Computed values

HSE06@PBE gives the (10-10) face of LuF3 (space group P-3m1) (film thickness 6.6 Å) an electron affinity of 1.57 eV. PBE+D3 predicts that a neutral Bi antisite on the In site (BiIn) in a sheet of BiInBr6 (32-atom simulation cell, biaxially strained in-plane by +2.4%) has an ionization potential of 7.19 eV. r2SCAN+D4 predicts that the (11-20) face of ordered Cd0.5Zn0.5Se (space group P3m1) (film thickness 8.1 Å) (remark: doubtful: it includes the strain energy of another functional's geometry) has an E_surf of 0.39 J/m^2. DFT (PBE) predicts that the (110) surface of fluorite CdF2 (space group Fm-3m) (5.8 Å film) has a calculated E_g of 2.63 eV. As measured, bulk CdF2 (cubic fluorite, Fm-3m) has a band gap of 8.0 eV. DFT (PBE) gives the (0001) face of Hg3Li (space group P63/mmc) (film thickness 12.0 Å) an E_vac − E_F of 3.85 eV. DFT-LDA gives the (10-10) face of KAlMo2O8 (space group P-3m1) (film thickness 9.7 Å) an electron affinity of 6.08 eV. PBE0@PBE predicts that a sheet of Bi3SbTe6 (space group Cm) (2 layers) has a calculated E_g of 1.27 eV. r2SCAN meta-GGA predicts that the (11-20) face of B4N2PAs (space group P3m1) (film thickness 7.4 Å) (remark: doubtful: it includes the strain energy of another functional's geometry) has an E_surf of -0.54 J/m^2. DFT-LDA predicts that H16AsP3F4 (space group Cm) has a CBM effective mass of 0.61 m0. DFT (PBE) predicts that the (010) face of CoFe (space group Imma) (film thickness 4.0 Å) has a magnetization M of 2.31 μB/atom. DFT-LDA predicts that the (110) face of Ta2NbIr (space group Fm-3m) (film thickness 6.8 Å) has a density of states within about 0.2 eV of the Fermi energy of 0.985 states/eV per atom. DFT (PBE) gives the (010) face of ordered HgS0.5Se0.5 (space group Cm) (film thickness 6.4 Å) an electron affinity of 4.36 eV.